Calculated properties

ZnPdO3 [R3c], (0001) surface / r²SCAN+rVV10 (remark: may be polar) / E$_{surf}$: 1.8 J m-2
Cs₂NaSbCl₆ double perovskite(331) slab / r²SCAN+rVV10 (remark: perhaps lowered by a distortion) / E$_{surf}$: 0.3 J m-2
AgMg2InS4 [Cmmm], (221) surface / r2SCAN / E$_{surf}$: 0.6 J m-2
BaGeAs$_{8}$O$_{12}$F$_{6}$ [P2/m, no. 10], (001) surface plane / r2SCAN / E$_{surf}$: 0.0 J m-2
Pt$_{3}$Zn$_{2}$Ga [Pmmm, no. 47], (201) surface plane / r²SCAN+rVV10 / E$_{surf}$: 1.6 J m-2
silicon ditelluride (SiTe$_{2}$) [Ibam, no. 72], (110) surface plane / r2SCAN / E$_{surf}$: 0.0 J m-2
Sc$_{3}$ZnN [Pm$\bar{3}$m, no. 221], (210) surface plane / PBEsol / E$_{surf}$: 1.8 J m-2
KGa$_{5}$SnP$_{6}$ [P3m1, no. 156], (11$\bar{2}$1) surface plane / r2SCAN (remark: may be polar) / E$_{surf}$: 0.8 J m-2
Li$_{4}$Pd$_{2}$GeTe [P$\bar{4}$m2, no. 115], (101) surface plane / r²SCAN+rVV10 / E$_{surf}$: 0.8 J m-2
La$_{3}$Ge$_{6}$N$_{11}$ [P4bm, no. 100], (111) surface plane / r2SCAN (remark: may be polar) / E$_{surf}$: 1.5 J m-2
SrGa$_{2}$As$_{2}$ [P6$_{3}$/mmc, no. 194], (10$\bar{1}$0) surface plane / r2SCAN / E$_{surf}$: 0.7 J m-2
Cu$_{2}$GaAlSe$_{4}$ [I$\bar{4}$, no. 82], (102) surface plane / r2SCAN / E$_{surf}$: 0.5 J m-2